DFT results

1. Cu (Fm-3m, no. 225), under a constant hydrostatic tension of 2 GPa, in tension along [100], other stresses relaxed, stress and strain counted from the hydrostatic state: RPBE (remark: not checked against measurements; in r2SCAN an instability sets in before the peak) ideal strength in tension (first peak of the true stress vs. strain curve) 19.6 GPa, ε_eng at peak tensile stress 35 %
2. bare Pt(111) surface relative to amorphous HfO2 with 6.7 OH nm⁻², initial uptake of tetrakis(tert-butoxo)hafnium with no inhibitor, precursor at 10 Pa: transition-state theory on optB88-vdW//r2SCAN+rVV10 (no better than guessing on published processes) (remark: r2SCAN+rVV10 missed its lab check on sticking probabilities; first steps on ideal surfaces, not a film's selectivity; one patch of a glass that a learned potential made; this approach missed its lab check on selectivity; uptake on Pt(111) may be too high) log10 of the Pt(111)/HfO2 uptake rate ratio at 150 °C 0.0, log10 of the Pt(111)/HfO2 uptake rate ratio at 250 °C 0.0, log10 of the Pt(111)/HfO2 uptake rate ratio at 350 °C 0.0
3. Ga DB backed by three N atoms near the interface of SiO2 with the polar faces of GaN, 0.7 Å into the GaN from interface 1, the Ga face, (0001), of GaN against SiO2, total charge 0, reaction: Ga• + H2 → Ga-H + H: r2SCAN+rVV10 (remark: one path at one site in one model; the released atom ends up bonded, not free; not checked against measurements) energy barrier from the initial state to the transition state 0.82 eV, backward barrier 0.21 eV, reaction energy ΔEr (EFS − EIS) 0.61 eV
4. surface-hydroxylated α-Al2O3(0001) with bridge-bonded OH at an areal density of 15.3 nm⁻², band of the symmetric Mo-F stretch of F bonded to Mo (mixed with the bend of OH bonded to two Al; one mode per cell) at the reacting site after the step O-MoF5* + H2O → O-MoF4(OH)* + HF (earlier: MoF6 binds at O-H and loses F as HF), 1.4 nm² cell: r2SCAN+rVV10 (remark: such values missed their lab check in r2SCAN+rVV10; the product may have lower forms; less sure, as it couples to atoms that were held) vibrational frequency in the harmonic approximation 630 1/cm
5. gaseous ZnEt(NCO), name: ethyl(isocyanato)zinc: binary-encounter-Bethe (BEB) theory on Hartree-Fock orbitals with an ωB97M-V threshold (remark: not checked against measurements) total electron ionization cross section at 100 eV 11.9 Å², total electron ionization cross section at 200 eV 10.1 Å², total electron ionization cross section at 500 eV 6.37 Å², total electron ionization cross section at 1000 eV 4.02 Å²
6. ZnInGaO4 (R3m, no. 160), Au substituting for In, ordered model, charge +2, no free-carrier scattering, 1e20 defects/cm³: PBEsol (partly with r2SCAN force constants) + T-matrix and Boltzmann transport (remark: the same calculation in r2SCAN missed its lab check on dopants that give free carriers; the defect's scattering is probably a little low; the change in the bonds probably reaches beyond the atoms calculated; the real, disordered material conducts heat much less well) average rate of phonon scattering by defects at 0.5 THz from bond-stiffness changes alone 0.028 ns⁻¹, average rate of phonon scattering by defects at 1 THz from bond-stiffness changes alone 0.40 ns⁻¹, average rate of phonon scattering by defects at 1.5 THz from bond-stiffness changes alone 2.2 ns⁻¹, average rate of phonon scattering by defects at 2 THz from bond-stiffness changes alone 15 ns⁻¹, average rate of phonon scattering by defects at 3 THz from bond-stiffness changes alone 38 ns⁻¹, average rate of phonon scattering by defects at 4 THz from bond-stiffness changes alone 87 ns⁻¹
7. interstitial O in a W(110)/m-HfO2(010)/W(110) stack, 10.2 Å from the electrode's outer plane at interface 2, in the monoclinic HfO2, 9.4×10¹³ per cm²: DFT-HSE06 (remark: one site in one model) charge state q(EF = EF,electrode) -2 e, number of electrons transferred from the defect to the electrode (Bader) -0.57, shortest bond distance from the O atom, to a neighboring Hf 2.04 angstrom, Q_Bader(O) -1.34 e
8. clean 2×1 surface of pseudomorphic Si0.75Ge0.25(001) with the Si in-plane lattice parameter (in-plane strain −1.0%), reaction AsH3(g) → AsH2* + H* (dissociative adsorption) at the two atoms of one dimer (bare Si and bare Si), 2.36 nm² cell: r2SCAN+rVV10 (remark: one random arrangement of the alloy) As-Si bond length of the newly formed bond in the product 2.38 angstrom, H-Si bond length of the newly formed bond in the product 1.49 angstrom
9. amorphous SiO2 with 4.1×10¹⁴ OH/cm², reaction O-H* + WF6 → O-WF5* + HF at a full inhibitor layer of (dimethylamino)trimethylsilane (bound by SiMe3(NMe2) + H* → SiC3H9* + C2H7N; 2.8 per nm²), less one molecule per cell,, 1.45 nm² cell: r2SCAN+rVV10 (remark: one patch of a glass that a learned potential made; the slab has a lower form) r‡(H–F) for the reacting atoms 1.11 angstrom, r‡(W–O) for the reacting atoms 2.05 angstrom, r‡(O–H) for the reacting atoms 1.28 angstrom, r‡(W–F) for the reacting atoms 2.16 angstrom
10. (212) twin boundary in monoclinic HfO2: DFT-HSE06 (remark: from thin grains and few k-points, so it can be tenths of an eV off; the two grains' band edges are offset, which narrows the gap) computed band gap 5.26 eV, topmost occupied level with respect to the bulk VBM -0.07 eV, lowest unoccupied level relative to the bulk conduction band minimum 0.06 eV
11. a-In–Ga–Zn–O with cation ratio In:Ga:Zn = 10:1:1, 105 O atoms, defect-free, quenched sample 4: DFT-r2SCAN (remark: not checked against measurements; a learned potential made the glass) site-to-site standard deviation of the initial-state oxygen 1s core-level shift 0.28 eV, most negative O 1s core-level binding-energy shift from the average (initial-state approximation) -0.62 eV, maximum initial-state O 1s binding-energy shift relative to the mean over these atoms 0.85 eV
12. amorphous Ga-Zn oxide (Ga:Zn = 1:1), O atom (bonded to 1 Ga and 3 Zn; to 4 Zn without the defect; 2.61 Å from the defect) at interstitial H (charge -1; as H on metal; nearest metals Zn at 1.7 Å, Zn at 1.9 Å, Zn at 2.3 Å, Zn at 2.8 Å and Zn at 3.0 Å): HSE06 on r2SCAN geometries (remark: such values missed their lab check; a learned potential made the glass; usually not the lowest form at this charge; includes a lasting rearrangement of the glass) ¹⁷O quadrupole coupling C_Q (eQV_zz/h) 1.72 MHz